CdAlSbSe (space group R3m) / PET-OMat-S (machine-learned potential) / elastic constant C44: 18.62 GPa / Poisson's ratio (Hill average): 0.300 / longitudinal speed of sound in a polycrystal: 3.942 km/s / transverse speed of sound in a polycrystal: 2.108 km/s / elastic Debye temperature: 225.8 K
CsBrF2 (space group Pnnm), +0.5% biaxial strain in the (010) plane / HSE06 hybrid DFT / theoretical smallest direct gap: 5.277 eV
MgSe (space group P3m1, no. 156) / DFT (PBEsol) / static permittivity: 7.3
TiTa2Si2 (space group P4/mbm) / HSE06 hybrid DFT (remark: doubtful: it includes the strain energy of another functional's geometry) / energy of formation: -0.79 eV per atom